Simulation summary

ScAlO3 perovskite (Pnma), Sr substituting for Sc, 1 in 8
functional: r2SCAN
net spin moment of the cell: 1 μB
largest spin moment on one atom: 0.151 μB

Zr5Mo (P4/mmm), (101) surface, 9.5 Å film
functional: r2SCAN+SOC
remark: doubtful: it includes the strain energy of another functional's geometry
surface energy: 1.89 J/m2

C3 N1 Ti4 (#221), neutral C_{N}, supercell size: 32 atoms, reference: pure elements
functional: LAK
remark: doubtful: it includes the strain energy of another functional's geometry
defect formation energy: 1.93 eV

As1 P1 Ru1 (#10), neutral Ru_{As}, supercell size: 24 atoms
functional: HSE06
computed widest gap near the Fermi level: 0.320 eV
computed gap between filled and empty levels: 0.320 eV
net spin moment of the cell: 1 μB
largest spin moment on one atom: 1.019 μB
measured: undoped As1 P1 Ru1 (phase not stated): band gap 0.8 eV

(100) As4 Cd2 Ge1 Sn1 surface (#121), 5.9 Å slab
functional: PBEsol
surface energy: 0.57 J/m2

TaFePt2 (P4/mmm), Zn substituting for Fe, 1 in 8
functional: PBEsol+DMFT
largest lasting moment of a d shell in the paramagnet: 0.734 μB
largest instantaneous moment of a d shell: 1.919 μB

C3 Pb1 Si2 (#156)
functional: WC
computed gap between filled and empty levels: 0.000 eV

MgAl2GeN4 (Pm), As substituting for N (next to 1 Al, 1 Ge and 2 Mg), 1 in 16
functional: MACE-MPA-0 (machine-learned potential)
substitution energy: 4.59 eV

Ta2AlC MAX phase (P63/mmc)
functional: WC
density of states within about 0.4 eV of the Fermi level: 0.312 states/eV per atom

(010) Bi2 Rh2 Sr1 surface (#11), 9.5 Å slab
functional: r2SCAN
work function: 3.83 eV

Hf2 N4 Nb1 V1 (#8)
functional: r2SCAN
lattice constant a: 10.29 Å
lattice constant b: 3.121 Å
lattice constant c: 5.527 Å
density: 10.61 g/cm³
mean distance to the nearest neighbour: 2.125 Å
mean distance from Hf to its 6 nearest neighbours: 2.202 Å

LiMgCl2Br (P21/m), (010) surface, 5.6 Å film
functional: WC
computed band gap: 4.83 eV

Nb1 S8 Ta1 W2 (#187), neutral V_{W}, supercell size: 48 atoms
functional: optB88-vdW
density of states within about 0.4 eV of the Fermi level: 0.502 states/eV per atom

Ge2 Se10 Sn3 (#12), 2D slab, 2-layer
functional: rVV10
cleavage energy: 0.41 J/m2

(110) Ca1 Ru1 Y2 surface (#123), 7.2 Å slab
functional: HSE06
density of states within about 0.2 eV of the Fermi level: 0.856 states/eV per atom

As1 Mg2 Ni3 (#194)
functional: AM05
density of states within about 0.4 eV of the Fermi level: 0.529 states/eV per atom